DFT results

compound, case, theory, remark, result
heavily doped SiGe (F-43m) with 0.926% substitution of Ge by B ([B] = 2.2×10²⁰ cm⁻³), "ordered alloy supercell, periodic charge-neutral doping, pristine r2SCAN lattice constants", r2SCAN meta-GGA, the same calculation in HSE06 missed its lab check, change from spin-orbit coupling in the optical effective mass (undoped host with as many holes in rigid bands) 18 %
heavily doped SiGe (F-43m) with 1.56% substitution of Si by B ([B] = 3.7×10²⁰ cm⁻³), "ordered alloy supercell, periodic charge-neutral doping, pristine r2SCAN lattice constants", r2SCAN meta-GGA, the same calculation in HSE06 missed its lab check, change from spin-orbit coupling in the optical effective mass (undoped host with as many holes in rigid bands) 14 %
2H-MoTe₂ (space group P63/mmc) doped with 1.6×10²¹ cm⁻³ niobium occupying 12.5% of the molybdenum sites, "bulk layered solid, periodic dopant array in the neutral charge state, lattice constrained to that of the undoped solid (r2SCAN+rVV10)", r2SCAN on r2SCAN+rVV10 geometries, the same calculation in HSE06 missed its lab check, change from spin-orbit coupling in the optical effective mass (undoped host with as many holes in rigid bands) 11 %
2H-WSe₂ (space group P63/mmc) doped with 2.0×10²¹ cm⁻³ tantalum occupying 12.5% of the tungsten sites, "bulk layered solid, periodic dopant array in the neutral charge state, lattice constrained to that of the undoped solid (r2SCAN+rVV10)", r2SCAN on r2SCAN+rVV10 geometries, the same calculation in HSE06 missed its lab check, change from spin-orbit coupling in the optical effective mass (undoped host with as many holes in rigid bands) 9 %
"Si:Bi (Fd-3m, [Bi] = 7.7×10²⁰ cm⁻³, 1.56% of Si sites)", "periodically repeated neutral dopants, lattice constants fixed at the undoped r2SCAN values", r2SCAN meta-GGA, the same calculation in HSE06 missed its lab check, change from spin-orbit coupling in the optical effective mass (undoped host with as many electrons in rigid bands) 0.0 %
4H-SiC (space group P6₃mc) in which Sb replaces 2.08% of the Si atoms (1.0×10²¹ cm⁻³), "periodic array of neutral dopants, site beside 4 C (hexagonal), at the undoped r2SCAN lattice, site symmetry 3m", r2SCAN meta-GGA, "the same calculation in HSE06 missed its lab check; another form is close in energy, and other methods may prefer it", change from spin-orbit coupling in the optical effective mass (undoped host with as many electrons in rigid bands) 0.0 %
"4.5×10²⁰ cm⁻³ B-doped SiC (polytype 3C, F-43m, Si-site dopant fraction 0.926%)", "periodically repeated neutral dopants, lattice constants fixed at the undoped r2SCAN values", r2SCAN meta-GGA, the same calculation in HSE06 missed its lab check, change from spin-orbit coupling in the optical effective mass (undoped host with as many holes in rigid bands) 2 %
P42/mnm phase of SnO₂ in which chlorine substitutes for 1.04% of the oxygen atoms (5.7×10²⁰ dopants per cm³), "periodic array of neutral dopants, at the undoped r2SCAN lattice, site symmetry mm2", r2SCAN meta-GGA, "the same calculation in HSE06 missed its lab check; another form is close in energy, and other methods may prefer it", change from spin-orbit coupling in the optical effective mass (undoped host with as many electrons in rigid bands) 0.0 %